First-principles data

crystal	symmetry	functional	longitudinal speed of sound in a polycrystal [km/s]	transverse speed of sound in a polycrystal [km/s]	elastic Debye temperature [K]
Rb2ZnF6	Fm-3m, No. 225	PET-MAD-S 1.6 (machine-learned potential)	2.842	1.536	199.6